Simulation summary

## TaNb₅C₃Se₆ (space group No. 8)
r²SCAN+D3(BJ) results
volume: 17.3 Å³/atom

## TaSn₃Se₈ (space group No. 164), at the lattice parameters of TaSn₃S₈
HSE06+D3(BJ) results
theoretical band gap: 0.00 eV

## C₈H₁₀ (space group No. 14), at p = 2 GPa
rVV10 results
remark: doubtful
hole mass (harmonic mean over directions): 3.777 m_e

## InAl₂As₃ (space group No. 44)
PBEsol results
theoretical band gap: 1.03 eV

## MgMn3SSe3 (space group P3m1)
PET-OMat-S (machine-learned potential) results
bulk modulus: 51 GPa

## NbMo₂S₃Se₃ (space group No. 156)
r²SCAN-L results
density of states within about 0.2 eV of the Fermi level: 0.323 states/eV per atom

## CoPtAgCu (space group No. 25)
r2SCAN results
bulk modulus: 167 GPa

## BaFePtO₆ (space group No. 163), ferromagnetic
HSE06 results
largest spin moment on one atom: 2.790 μB